[HSE] NaCdSb [P4/nmm, No. 129]: computed widest gap near the Fermi level = 0.772 eV, computed gap between filled and empty levels = 0.772 eV
[r²SCAN] TaPbS2 [Cmcm, No. 63]: density of states within about 0.4 eV of the Fermi level = 0.341 states/eV per atom
[r²SCAN] Ruddlesden–Popper Sr3Ti2O7 [I4/mmm], Cd substituting for Ti, 1 in 8: lattice constant a = 3.932 Å, lattice constant c = 20.42 Å, mean distance from the doped site to its 6 nearest neighbours = 2.095 Å, change in volume per atom = 1.934 %
[HSE] CdPo [F-43m, No. 216], neutral Cd on the Po site, 32-atom cell (remark: doubtful): net spin moment of the cell = 0.000 μB
[r²SCAN] ordered Ta0.25Nb0.75Mo [P2/m, No. 10]: mean distance from Nb to its 8 nearest neighbours = 2.788 Å
[HSE] Y3AuAl3Si2 [P-62m], (10-10) surface, 12.0 Å film (remark: doubtful: it includes the strain energy of another functional's geometry): surface energy = 1.11 J/m2
[HISS] ZrICl [C2/m], sheet, 2 layers: electron affinity = 3.37 eV
[GGA-PBEsol] PtSn2 (010) surface [P21/c, No. 14], 9.9 Å film (remark: doubtful): density of states within about 0.2 eV of the Fermi level = 0.487 states/eV per atom
[GGA-PBEsol] SrCaCr2O8 [I-4m2, No. 119], neutral O vacancy (site 2 of 2), 36-atom cell, from the pure elements: formation energy = 4.21 eV
[HSE] Y4AgIn (110) surface [P4/mmm, No. 123], 7.5 Å film: density of states within about 0.2 eV of the Fermi level = 0.721 states/eV per atom
[HSE] ilmenite-type CuVO3 [R-3, No. 148], Bi replacing vanadium, 1 in 8 (remark: doubtful): computed widest gap near the Fermi level = 0.452 eV
[HSE] KH8N3 [C2221, No. 20]: computed widest gap near the Fermi level = 3.850 eV, computed gap between filled and empty levels = 3.850 eV
[LAK] TiSiO4 [F-43m], Nb substituting for Ti, 1 in 4: net spin moment of the cell = 1 μB, largest spin moment on one atom = 0.630 μB
[r²SCAN] rock-salt ThC [Fm-3m], (001) surface, 10.6 Å film: surface energy = 0.86 J/m2
[HSE] YI3, neutral I vacancy (2-fold site) in a sheet, 32-atom cell, I-rich (remark: doubtful: it includes the strain energy of another functional's geometry): formation energy = 2.88 eV
[HSE] KIn5S8 [C2/m, No. 12]: computed widest gap near the Fermi level = 2.409 eV, computed gap between filled and empty levels = 2.409 eV
[SevenNet-l3i5 (machine-learned potential)] SrLa2AlO [P4/mmm, No. 123], neutral O vacancy, 30-atom cell, from the pure elements: formation energy = 6.28 eV
[HISS] delafossite CuAlO2 [R-3m]: computed widest gap near the Fermi level = 4.478 eV, computed gap between filled and empty levels = 4.478 eV
[BEEF-vdW] PdNi2AuIn6 [Pm, No. 6] (remark: doubtful: it includes the strain energy of another functional's geometry): formation energy = -0.15 eV/atom
[r²SCAN+rVV10] YMn4Al8 [I4/mmm, No. 139]: density of states within about 0.4 eV of the Fermi level = 0.576 states/eV per atom
[PET-OMat-S (machine-learned potential)] BaMg2Si2 [I4/mmm, No. 139], La replacing Ba, 1 in 5: substitution energy = -0.27 eV
[MACE-MPA-0 (machine-learned potential)] Cu4ZnCdGe2S4Te4 [P1, No. 1]: bulk modulus = 50 GPa
[GW (G0W0 from r²SCAN)] o-HfO2 [Pca21, No. 29]: computed widest gap near the Fermi level = 6.220 eV, computed gap between filled and empty levels = 6.220 eV [observed: HfO2 (monoclinic, P21/c): band gap = 6.0 eV (approximate)]
[r²SCAN] Cr2Hf2C3 (001) surface [C2/m, No. 12], 9.7 Å film (remark: doubtful): work function = 3.86 eV